Simulation summary

Crystal & Symmetry & Method & Result \\
\hline
Ag6Al & C2/m & LDA (VWN) & D(E) averaged from about 0.2 eV below to about 0.2 eV above E$_F$ 0.284 states/eV per atom \\
cubic AlLuH$_6$ & Fm$\bar{3}$m & SevenNet-0 (machine-learned potential) & Poisson's ratio (Voigt–Reuss–Hill average) 0.307; v$_L$ (polycrystal) 5.052 km s⁻¹; polycrystalline shear wave velocity 2.666 km s⁻¹; Debye temperature (elastic) 373.5 K \\